Computed values

formula & space group & case & theory & remark & result \\
\hline
MgGeTi2O6 & R3 & - & PBEsol & - & energy of formation -2.65 eV/atom \\
GeSi$_7$ & R3, No. 146 & Al dopant on a Si site (site 1 of 3), -1.5% equibiaxial strain in (0001) ∥ cubic {111}, replacing 1 in every 28 & PBE & - & substitution energy 0.24 eV \\
CuScS$_2$ (11-20) surface & P3m1, No. 156 & d$_{slab}$ = 9.4 Å & PBE & - & ionization energy 4.92 eV \\
ZnIrHfCa & F-43m, No. 216 & neutral Ir-on-Zn antisite defect, supercell size: 32 atoms & LDA & - & density of states within about 0.4 eV of the Fermi level 0.548 states/eV per atom \\
Hg$_3$STe$_2$ & P3m1, No. 156 & - & MS2 & - & computed gap between filled and empty levels 0.000 eV \\
BAl$_2$P$_2$As (100) surface & Imm2, No. 44 & d$_{slab}$ = 5.5 Å & PBE & - & ionization energy 5.34 eV \\
HfTiO4 & P2/c & (001) surface, 10.2 Å film & SevenNet-0 (machine-learned potential) & - & surface energy 1.06 J/m2 \\
Ga$_5$CoY & P4/mmm, No. 123 & neutral Co self-interstitial, supercell size: 28 atoms & PBEsol & - & density of states within about 0.4 eV of the Fermi level 0.407 states/eV per atom; spin polarisation near the Fermi level -3.21 % \\
SnRbCsBr$_6$ & F-43m, No. 216 & - & PET-OMAD-S (machine-learned potential) & - & energy of formation -1.37 eV/atom \\
Al$_5$N$_3$As$_2$ (100) surface & I-4m2, No. 119 & d$_{slab}$ = 7.1 Å & r2SCAN+rVV10 & doubtful: it includes the strain energy of another functional's geometry & surface energy 1.16 J/m2 \\
Ta3CN2 & Amm2 & (010) surface, 4.6 Å film & PBEsol & - & density of states within about 0.2 eV of the Fermi level 0.993 states/eV per atom \\
Mo$_2$W & Cmcm, No. 63 & - & PBEsol & - & density of states within about 0.2 eV of the Fermi level 0.553 states/eV per atom \\